Formula, Symmetry, System, Method, Remark, Result
monoclinic HfO2, -, "S_O, 3-coordinate O site, mean O–Hf bond length 2.08 Å, spin-only moments 1 μB (charge +3) and 0 μB (charge +2)", HISS, "it has rearranged away from the named sites; one charge is never the lowest (negative U); such barriers missed their lab check, and real ones can be far lower", Marcus capture barrier (electron capture at charge +3) 2.31 eV
diamond cubic Si, Fd-3m, "Au on Si's site next to interstitial H, net spin 1 μB at charge +1 and 2 μB at charge 0", HSE, "the spin is unsure; such barriers missed their lab check, and real ones can be far lower", Marcus capture barrier (electron capture at charge +1) 1.84 eV; Marcus capture barrier (hole capture at charge 0) 0.05 eV
α-quartz SiO2, P3221, "Al on Si's site, net spin 2 μB at charge +1 and 1 μB at charge 0", r²SCAN, "one charge would lose its carrier to a band; depends on the cell's size; from an extrapolated curve; such barriers missed their lab check, and real ones can be far lower", Marcus capture barrier (hole capture at charge 0) 0.22 eV
wurtzite GaN, P6_3mc, "V_Ga–V_N pair, spin-polarized, total moment 2 μB at charge state +2 and 1 μB at charge state +1", HSE, "the carrier changes its orbital on the way; such barriers missed their lab check, and real ones can be far lower", Marcus capture barrier (electron capture at charge +2) 1.67 eV; classical capture barrier from the configuration-coordinate curves (hole capture at charge +1) 0.08 eV; Marcus capture barrier (hole capture at charge +1) 0.03 eV